Calculated properties

DFT (PBEsol) predicts that a ruthenium dopant on an iron site in FeCo₂NiB₄ (Pm, no. 6) (1 in every 4 substituted) has a substitution energy E_sub of 0.69 eV.

DFT (PBEsol) predicts that an iridium dopant on a bismuth site (site 2 of 2) in rhombohedral barium bismuthate (1 in every 8 substituted) has a substitution energy E_sub of 1.12 eV.

mBEEF predicts that a germanium dopant on a niobium site in A15 Nb₃Pt (1 in every 24 substituted) (remark: doubtful: it includes the strain energy of another functional's geometry) has a substitution energy E_sub of -0.08 eV.

PET-OMAD-S (machine-learned potential) predicts that a silver dopant on a vanadium site in B-vanadium(V) oxide (C2/c, no. 15) (1 in every 8 substituted) has a substitution energy E_sub of 10.40 eV.

DFT-LDA predicts that a lead dopant on an indium site in wolframite-type indium vanadate (1 in every 4 substituted) (remark: doubtful: it includes the strain energy of another functional's geometry) has a substitution energy E_sub of 1.91 eV.

SCAN+rVV10 gives Au substituting for Zn in LaZnC (C2/m) (1 in 8) (remark: doubtful: it includes the strain energy of another functional's geometry) a substitution energy E_sub of -1.04 eV.

r2SCAN meta-GGA gives I substituting for Te in Y2TeS (R3m) (1 in 13) a substitution energy E_sub of 1.25 eV.

r2SCAN meta-GGA gives a chlorine dopant on a bromine site (site 1 of 3) in KTl₄Br₅ (Immm, no. 71) (1 in every 15 substituted) a substitution energy E_sub of -0.19 eV.

AM05 gives an arsenic dopant on a magnesium site in rocksalt magnesia (1 in every 27 substituted) (remark: doubtful: it includes the strain energy of another functional's geometry) a substitution energy E_sub of 7.64 eV.

r2SCAN+D4 gives S substituting for Te in AgCuAl2Te4 (I-4) (1 in 16) a substitution energy E_sub of -0.82 eV.

DFT (PBEsol) gives an yttrium dopant on a scandium site (next to 2 Cu and 10 Si) in Sc₂CuSi₃ (Fmmm, no. 69) (1 in every 12 substituted) a substitution energy E_sub of -0.26 eV.

r2SCAN+rVV10 predicts that a sulfur dopant on a nitrogen site (site 5 of 6) in Zn₃Al₂Zr₃N₈ (Cm, no. 8) (1 in every 16 substituted) has a substitution energy E_sub of -0.56 eV.

r2SCAN meta-GGA predicts that an aluminum dopant on a niobium site (5-fold site) in γ-Nb₄N₃ (1 in every 20 substituted) has a substitution energy E_sub of 0.78 eV.

HSE06 hybrid DFT gives W substituting for Pt in PtCu3 (Pm-3m) (1 in 8) a substitution energy E_sub of 3.61 eV.

PET-OMat-S (machine-learned potential) predicts that a hafnium dopant on a bismuth site in Na₂InBiI₆ (R3, no. 146) (1 in every 4 substituted) has a substitution energy E_sub of -1.44 eV.

HSE06+D3(BJ) predicts that a phosphorus dopant on a sulfur site in 2H-tantalum(IV) sulfide (1 in every 16 substituted) (remark: doubtful: the cells may differ in a second way, such as a distortion that only some of them made, so their differences needn't come from the stated change) has a substitution energy E_sub of 2.08 eV.

HSE06 hybrid DFT predicts that a cobalt dopant on a titanium site in layered perovskite strontium orthotitanate (1 in every 5 substituted) (remark: doubtful: it includes the strain energy of another functional's geometry) has a substitution energy E_sub of 7.54 eV.

PET-OMat-S (machine-learned potential) gives a niobium dopant on a hafnium site in a sheet of HfSHBr (1 in every 9 substituted) a substitution energy E_sub of 2.17 eV.

MACE-MPA-0 (machine-learned potential) predicts that a lead dopant on a strontium site in Sr₂CuO₃ (distrontium cuprate) (Immm, no. 71) (1 in every 10 substituted) has a substitution energy E_sub of 3.73 eV.

PET-MAD-S 1.6 (machine-learned potential) gives a gold dopant on a silver site in AgCuZnGeTe₄ (I4̄, no. 82) (1 in every 4 substituted) a substitution energy E_sub of 0.23 eV.

r2SCAN+D3(BJ)-ATM predicts that a beryllium dopant on an indium site (site 2 of 2) in cubic indium(III) oxide (1 in every 16 substituted) (remark: doubtful: it includes the strain energy of another functional's geometry) has a substitution energy E_sub of 1.84 eV.

PET-MAD-S 1.6 (machine-learned potential) gives a mercury dopant on an indium site (site 3 of 5) in In₅N₃P₂ (Cm, no. 8) (1 in every 15 substituted) a substitution energy E_sub of 1.25 eV.

PET-OMat-S (machine-learned potential) predicts that a nickel dopant on a cobalt site in CoAg₂Al₂ (R3m, no. 160) (1 in every 7 substituted) has a substitution energy E_sub of -0.50 eV.

AM05 gives an arsenic dopant on a germanium site in Ca₃IrIn₃Ge₂ (P31m, no. 157) (1 in every 6 substituted) (remark: doubtful: it includes the strain energy of another functional's geometry) a substitution energy E_sub of -0.98 eV.